First-principles data

With PW91, we obtain for rock-salt aluminum arsenide a density of states within about 0.2 eV of the Fermi energy of 0.405 states/eV per atom and an average vF of 7.485 10⁵ m/s. With DFT-PBE, we obtain for Zr₂Te₃ (R3̄) (uniaxially strained by +1.5% along [0001]) a density of states within about 0.2 eV of the Fermi energy of 0.474 states/eV per atom. With DFT-PBE, we obtain for WTaSi₄ (Cmmm) (at the lattice parameters of VWSi₄) a density of states within about 0.2 eV of the Fermi energy of 0.225 states/eV per atom. Calculations on Nb₃TiN₂ (Imm2) with DFT-r2SCAN yield a density of states within about 0.2 eV of the Fermi energy of 0.664 states/eV per atom. With DFT-PBE, we obtain for a 2D sheet of Mo₂NbTaSe₈ a density of states within about 0.2 eV of the Fermi energy of 0.601 states/eV per atom. With DFT-PBEsol, we obtain for Zn2SmNd (Fm-3m) a density of states within about 0.2 eV of the Fermi energy of 3.853 states/eV per atom, an average vF of 0.865 10⁵ m/s, a spin polarisation near the Fermi level of 84.77 % and a maximum local spin moment of 5.670 μ_B. Calculations on Ru₄NbMoTi₂ (Pmmm) (-2.4% (100) biaxial strain) with WC yield a density of states within about 0.2 eV of the Fermi energy of 0.856 states/eV per atom. With PBE+D3(BJ), we obtain for PbGeBi₂ (R3m) (remark: doubtful: it relaxed to a cell whose proportions differ from the given one's by over 8%) a density of states within about 0.2 eV of the Fermi energy of 0.589 states/eV per atom and an average vF of 8.006 10⁵ m/s.